Calculated properties

| Formula | Case | Method | Kinetic energy of the Ru along the normal (at 127.15 fs) [eV] | Kinetic energy of the Ru along the normal (at 163.15 fs) [eV] |
|---|---|---|---|---|
| O/Ru(0001) at a coverage of 4.0 atoms/nm² | recoil ejection of Ru from the surface, Ru launched straight out along the surface normal, E_recoil = 9.804 eV, 9×Ru-Ru + 1×Ru-O bonds, 1.13 Å under the highest atom, A = 0.76 nm², T = 0 K, one run | r²SCAN molecular dynamics | 1.25 | 0.89 |